Simulation summary

r2SCAN+rVV10 run on bare TiO2(101) in the anatase structure, reaction Zr(NMe2)4 → Zr(NMe2)3* + NMe2* (dissociative adsorption), 1.16 nm² supercell (remark: charges from the smooth valence density) finished: total Bader charge of the incoming gas-phase atoms with the products adsorbed = 0.48 e
r2SCAN+rVV10 run on clean GaSb(110), etch step *SbH + HBr(g) → Br (on 1 Ga) + *SbH-H (HBr splitting its H-Br bond; once the site has reacted with 1 HBr), 1.58 nm² surface cell (remark: charges from the smooth valence density) finished: overall Bader (AIM) charge on the atoms of gas-phase origin at the TS geometry = -0.39 e, summed Bader partial charge of the atoms supplied by the gas (after reaction, before product desorption) = -0.85 e
r2SCAN+rVV10 run on clean InP(110), etch step *PH + HCl(g) → Cl (on 1 In) + *PH-H (HCl splitting its H-Cl bond; once the site has reacted with 1 HCl), 1.47 nm² surface cell (remark: charges from the smooth valence density) finished: overall Bader (AIM) charge on the atoms of gas-phase origin at the TS geometry = -0.30 e, summed Bader partial charge of the atoms supplied by the gas (after reaction, before product desorption) = -1.02 e
r2SCAN+rVV10 run on monoclinic-phase ZrO2(-111) after fluorination, 18.0 F·nm⁻², etch step HF(g) → F (on 1 Zr) + H (on 1 O), with the surface's Zr-F and Zr-F formed, and O-Zr and Zr-F parted (HF splitting its H-F bond, starting over Zr and O), 1.33 nm² surface cell (remark: the surface is metastable, as it has a lower form; charges from the smooth valence density) finished: summed Bader partial charge of the atoms supplied by the gas (after reaction, before product desorption) = 0.06 e
r2SCAN+rVV10 run on α-cristobalite SiO2(101) slab terminated with Cl at an areal density of 4.9 nm⁻², etch step (*O)2SiCl2 + HCl(g) → (*O)SiCl3 + *OH (HCl breaking the Si-O back bond; once the site has reacted with 1 HCl), 1.63 nm² surface cell (remark: charges from the smooth valence density) finished: overall Bader (AIM) charge on the atoms of gas-phase origin at the TS geometry = -0.02 e, summed Bader partial charge of the atoms supplied by the gas (after reaction, before product desorption) = -0.04 e
r2SCAN+rVV10 run on clean GaP(110), etch step *GaCl2 + Cl2(g) → *GaCl2-Cl + Cl (on 1 P), where Cl is shared with Ga (Cl2 splitting its Cl-Cl bond; once the site has reacted with 2 Cl2), 1.25 nm² surface cell (remark: the molecule first splits at other atoms; the saddle covers only a later part of the step; charges from the smooth valence density) finished: overall Bader (AIM) charge on the atoms of gas-phase origin at the TS geometry = -1.15 e
r2SCAN+rVV10 run on pristine (10-10) facet of AlN, reaction N2H4(g) → NH2* + NH2* (dissociative adsorption; NH2 goes to the Al atom and NH2 to the N atom) at two top atoms that face each other across a trough (bare Al and bare N), 1.23 nm² supercell (remark: charges from the smooth valence density) finished: Bader charge summed over the atoms from the gas phase, transition state = -0.41 e, total Bader charge of the incoming gas-phase atoms with the products adsorbed = -0.87 e
r2SCAN+rVV10 run on clean bixbyite In2O3(111) surface, etch step CF3I(g) → CF3 (on 1 O) + I (on 3 In) (CF3I breaking its C-I bond), 1.78 nm² surface cell (remark: charges from the smooth valence density) finished: overall Bader (AIM) charge on the atoms of gas-phase origin at the TS geometry = -0.06 e, summed Bader partial charge of the atoms supplied by the gas (after reaction, before product desorption) = 0.03 e